Simulation summary

crystal & space group & case & functional & remark & result \\
\hline
GaSiBO$_5$ & P2$_1$/c & - & r2SCAN+rVV10 & - & net moment 0.0 μB/atom \\
Ti$_6$Ge & C2/m & spin-paired calculation & r2SCAN & - & density 5.14 g/cm³; cohesive energy 4.77 eV/atom; states at Fermi level 1.181 per eV per atom \\
V$_3$FeS$_4$Cl$_4$ & Cc & - & r2SCAN+rVV10 & the magnetic order is undecided & net moment 0.1 μB/atom \\
TiRbTe$_2$ & R$\bar{3}$m & - & r2SCAN+rVV10 & the magnetic order is undecided & largest atomic moment 0.95 μB; magnetisation 0.09 T; size of the spin polarisation at Fermi level 100 %; lead of parallel spins over the best other order 0.0 meV per magnetic atom \\
Ge$_2$WO$_5$ & P$\bar{1}$ & - & r2SCAN & - & net moment 0.0 μB/atom \\
PtInSi2 & P-1 & - & r2SCAN & - & energy of formation -0.3 eV/atom \\
Co₂LuCaC₂ (001) & P-4m2 & - & r2SCAN & - & work function 2.5 eV \\
GaCuO$_3$ & C2/c & - & r2SCAN & - & energy of formation -1.3 eV/atom \\
V2Sn & I4/mmm & - & r2SCAN & - & energy of formation 0.0 eV/atom \\
MnVHfC & I4mm & - & r2SCAN & - & energy of formation -0.5 eV/atom \\
AuYPbO$_5$ & P42$_1$2 & spin-paired calculation & r2SCAN+rVV10 & - & density 9.44 g/cm³; cohesive energy 4.92 eV/atom \\
Zr$_2$P$_4$O$_{11}$F$_6$ & P2$_1$/m & scheme: MBD-FI, parts: chains & HSE06 without dispersion (on r2SCAN+rVV10's structures) & - & binding energy of chains in HSE06 without a dispersion term -132 meV/Å \\
WBeZn$_2$N$_4$(110) surface & I$\bar{4}$ & - & r2SCAN & - & surface energy 1.8 J/m2 \\
TiZrO$_3$ & P2$_1$2$_1$2$_1$ & - & r2SCAN+U & - & calculated least direct gap 0.66 eV \\
ZnPa$_2$Si$_2$(310) surface & P4/mbm & - & r2SCAN & - & work function 3.7 eV \\
ZrLu$_2$O$_5$ & I$\bar{4}$m2 & - & r2SCAN & - & energy of formation -3.7 eV/atom \\
MgGeBi$_2$(110) surface & I$\bar{4}$2d & - & r2SCAN+rVV10 & - & surface energy 0.5 J/m2 \\
Fe$_8$BaK$_7$Se$_8$S$_8$ & P$\bar{4}$m2 & - & r2SCAN+rVV10 & - & density 3.83 g/cm³; energy above competing phases 77 meV/atom; cohesive energy 3.91 eV/atom; states at Fermi level 0.21 per eV per atom \\
ZrRhCoTe₆ & P-3m1 & - & r2SCAN+rVV10 & - & calculated band gap 0.0 eV \\
Fe$_7$Zn$_2$O$_{12}$ & C2/m & - & r2SCAN+U & - & bulk modulus 191 GPa \\
Hf$_2$PNSe & P$\bar{3}$m1 & - & r2SCAN+rVV10 & - & density 8.71 g/cm³; energy above competing phases 49 meV/atom; cohesive energy 6.49 eV/atom; states at Fermi level 0.09 per eV per atom \\
ZrOSe & P2$_1$3 & - & r2SCAN+rVV10 & - & shear modulus 56 GPa; Young's modulus 147 GPa \\
chromium mononitride (CrN) & P6$_3$/mmc & - & HSE06 & - & calculated band gap 2.5 eV \\
RuErO$_4$ & P2$_1$/c & bands: r2scan & constrained RPA (on r2SCAN's bands without spin) & - & repulsion U in the frontier d bands by constrained RPA 2.2 eV; Hund's coupling J in the frontier d bands by constrained RPA 0.24 eV; ratio U/W of the frontier d bands by constrained RPA 1.11; ratio of the cost of moving an electron between two ions to its orbitals' spread by hopping 1.33 \\